With HSE06 hybrid DFT, we obtain for a Bi<sub>3</sub>GaO<sub>6</sub>(0 0 1) slab [P2<sub>1</sub>/c] (8.1 Å film) (remark: doubtful: it includes the strain energy of another functional's geometry) a surface energy of 0.06 J/m².

Calculations on a Sc<sub>2</sub>TiO<sub>5</sub>(0 0 1) slab [Cmcm] (10.0 Å film) with DFT (PBEsol) yield a surface energy of 0.95 J/m².

With PET-OMAD-S (machine-learned potential), we obtain for a MoRu<sub>3</sub>Si<sub>2</sub>(1 0 1) slab [P4/mmm] (11.0 Å film) a surface energy of 2.80 J/m².

Calculations on the (010) surface of Hf3WC4 [C2/m] (6.4 Å film) with r2SCAN meta-GGA yield a surface energy of 3.31 J/m².